formula	space group	case	functional	remark	result
Cu3Li	Pm-3m	+2.4% shear deformation between [110] and [001]	LAK	doubtful	Fermi velocity averaged over the Fermi surface 7.789 10⁵ m/s
AlPtCoTi	I-4m2	-	SCAN	-	Fermi velocity averaged over the Fermi surface 2.957 10⁵ m/s
AlZr2Y	P4/mmm	-	MS2	doubtful	Fermi velocity averaged over the Fermi surface 2.307 10⁵ m/s
AuHf	P4/nmm	keeping the TaAu lattice	HSE06	doubtful	Fermi velocity averaged over the Fermi surface 3.415 10⁵ m/s
α-Ta2C	-	-	AM05	doubtful	Fermi velocity averaged over the Fermi surface 4.102 10⁵ m/s
GaCdPt2	P4/mmm	-	PBEsol	doubtful	Fermi velocity averaged over the Fermi surface 8.480 10⁵ m/s
NiAs-type ScTe	-	uniaxial [1-100] strain of +2%	LDA	doubtful	Fermi velocity averaged over the Fermi surface 3.064 10⁵ m/s
In2AuCu	P4/mmm	at 10 GPa	HSE06	doubtful	Fermi velocity averaged over the Fermi surface 12.35 10⁵ m/s
GaInZrY	P4mm	-	AM05+SOC	doubtful	Fermi velocity averaged over the Fermi surface 2.803 10⁵ m/s
GaZn2Cu	P4/mmm	-	HISS	doubtful	Fermi velocity averaged over the Fermi surface 12.78 10⁵ m/s
RhAu	P-6m2	keeping the IrRh lattice	PBEsol	doubtful	Fermi velocity averaged over the Fermi surface 2.962 10⁵ m/s
Hf2SiGe	Amm2	-	HSE06	doubtful	Fermi velocity averaged over the Fermi surface 5.005 10⁵ m/s
SrGe2Bi	P4/mmm	-	WC	doubtful	Fermi velocity averaged over the Fermi surface 5.406 10⁵ m/s
L1₂-ordered AgPt3	-	uniaxial [110] strain of -1%	WC+SOC	-	Fermi velocity averaged over the Fermi surface 3.626 10⁵ m/s
AlAg	Cmcm	-	PBEsol	doubtful	Fermi velocity averaged over the Fermi surface 10.79 10⁵ m/s
L12 Ni3Ge	Pm-3m	-4.5% biaxial strain in the (111) plane, other dimensions held	MS-PBEl	-	Fermi velocity averaged over the Fermi surface 1.740 10⁵ m/s; total energy per atom referenced to zero strain 82.74 meV/atom; average in-plane stress (tensile positive) -31.23 GPa
AgZn2W	P4/mmm	-	r2SCAN	doubtful	Fermi velocity averaged over the Fermi surface 7.835 10⁵ m/s
TiZn2Sb	P4/mmm	-	r2SCAN+SOC	doubtful	Fermi velocity averaged over the Fermi surface 4.707 10⁵ m/s
delafossite CoPtO2	-	biaxially strained by +3% in the (10-10) plane	r2SCAN+SOC	-	Fermi velocity averaged over the Fermi surface 5.494 10⁵ m/s; total energy per atom referenced to zero strain 30.80 meV/atom; average in-plane stress (tensile positive) 15.32 GPa
Al2ZnZr	P4/mmm	-	r2SCAN	doubtful	Fermi velocity averaged over the Fermi surface 8.551 10⁵ m/s
FeSi	Pm-3m	biaxially strained by -1% in the (111) plane	PBEsol	doubtful	Fermi velocity averaged over the Fermi surface 1.651 10⁵ m/s
RbAs	Cmcm	on the lattice of CsAs	PBEsol	doubtful	Fermi velocity averaged over the Fermi surface 4.539 10⁵ m/s
NiBa	P63/mmc	-	optB86b-vdW	doubtful	Fermi velocity averaged over the Fermi surface 2.137 10⁵ m/s
GaRhSr2	R3m	-	r2SCAN	doubtful	Fermi velocity averaged over the Fermi surface 4.161 10⁵ m/s
AlCdInSc	Pmmm	-	TM	doubtful	Fermi velocity averaged over the Fermi surface 7.431 10⁵ m/s
CuAl	Pmmm	on the lattice of PtAl	HSE03	doubtful	Fermi velocity averaged over the Fermi surface 9.244 10⁵ m/s
Sn2AuAg	P4/mmm	-	HSEsol	doubtful	Fermi velocity averaged over the Fermi surface 10.57 10⁵ m/s
CuAgZn	I4mm	-	HSE06	doubtful	Fermi velocity averaged over the Fermi surface 13.39 10⁵ m/s
Cu2PtHf	P4/mmm	-	SCAN	doubtful	Fermi velocity averaged over the Fermi surface 3.432 10⁵ m/s
NiRuSc2	P4/mmm	-	AM05	doubtful	Fermi velocity averaged over the Fermi surface 3.836 10⁵ m/s
AlZr	Cmcm	keeping the ZrSi lattice	HSE06	doubtful	Fermi velocity averaged over the Fermi surface 5.098 10⁵ m/s
PdNiSc2	P4/mmm	-	optB88-vdW	-	Fermi velocity averaged over the Fermi surface 5.410 10⁵ m/s